First-principles data

* H/Si(100)-(2×1) at one H per dimer atom, reaction Si-H* + Ru(PhEt)(Et-chd) → Si-Ru(PhEt)(Et-chd·H)* (Ru(PhEt)(Et-chd) = (1-ethyl-1,4-cyclohexadiene)(ethylbenzene)ruthenium), cell footprint 1.18 nm²: rev-vdW-DF2//r2SCAN+rVV10 (remark: r2SCAN+rVV10 missed its lab check on barriers; a lower path may exist; crowded by its periodic images) activation barrier (from the adsorbed state) 1.33 eV, transition-state energy (relative to the separated reactants) 0.71 eV
* CH3C(N)N(ads) on CoAl(110) with Al/Co termination: rev-vdW-DF2 (remark: this method missed its lab check) formation energy (against CH4(g), NH3(g) and H2(g)) 1.73 eV
* amorphous InGaZnO4 of low density (4.75 g/cm³), O atom (bonded to 2 In and 1 Zn; 3.75 Å from the defect) at an O vacancy (charge +2; the missing O was bonded to 2 In and 1 Ga; nearest metals In at 2.2 Å, Ga at 2.3 Å, Zn at 2.8 Å and In at 3.3 Å): r²SCAN (remark: not checked against measurements; a learned potential made the glass; includes a lasting rearrangement of the glass; without the cell's charged background, about 0.2 eV higher per unit of positive charge; with the core hole its sign may differ) initial-state O 1s binding-energy shift (relative to its element's mean in the defect-free film) 0.50 eV, initial-state O 1s binding-energy shift (relative to the same atom without the defect) 0.45 eV
* β-phase Si3N4(0001) covered by 6.0 OH and 6.0 NH per nm², reaction EtOH → OEt* + H* (by O-H scission, opening one of the surface's Si-N bonds; EtOH = ethanol), cell footprint 1.50 nm²: r2SCAN+rVV10 (remark: the slab has a lower form) length of the new H-N bond in the product 1.01 Å, length of the new O-Si bond in the product 1.66 Å